the gas-phase dissociative electron attachment e⁻ + GaMe2(NEtMe) → GaMe(NEtMe) + CH3⁻ was studied in B2GP-PLYP-D3(BJ)//ωB97X-D3(BJ) (remark: not checked against measurements), where its thermodynamic threshold (T = 0 K) equals 3.28 eV.